compound  space group  system  method  remark  result
pristine am-InGaZnO4 surface  -  surface In atom (bonded to 3 O, and to N of the adsorbate; 0.7 Å below the adsorbate-free surface's top heavy atom) beside intact adsorbed SiH3(NiPr2), coverage 0.86 × 10¹⁴ cm⁻²  r2SCAN on r2SCAN+rVV10 geometries  one small patch, and a learned potential made the glass; partly dissociated, with a bond stretched by over 18%; at best metastable, as a reacted form is lower; a bond of the surface opens  Q_Bader of In (ground state) 1.78 e; QTAIM charge of In in the presence of the core hole, including the hole's charge 2.17 e
zinc-blende InP  F-43m  O on P's site next to a vacancy of In, charge -2  r2SCAN meta-GGA  -  average Bader charge of 3 In atoms 2.8 Å from the defect center 1.02 e; average Bader charge of 3 P atoms 3.1 Å from the defect center -0.68 e; average Bader charge of 6 In atoms 4.3 Å from the defect center 0.79 e; average Bader charge of 3 P atoms 5.0 Å from the defect center -0.84 e; average Bader charge of 2 In atoms 5.4 Å from the defect center 0.80 e
clean In2O3(111) (bixbyite, space group Ia-3)  -  surface In atom (bonded to 4 O, and to Cl of the adsorbate; 0.9 Å below the adsorbate-free surface's top heavy atom; one of 2 alike) beside the adsorbed product of the step MoO2Cl2 → MoO2Cl* + Cl*, coverage 0.56 × 10¹⁴ cm⁻²  r2SCAN on r2SCAN+rVV10 geometries  the product may have lower forms  Q_Bader of In (ground state) 1.84 e; QTAIM charge of In in the presence of the core hole, including the hole's charge 2.25 e; spread of the In 3d5/2 initial-state shifts across like atoms (highest minus lowest) 0.22 eV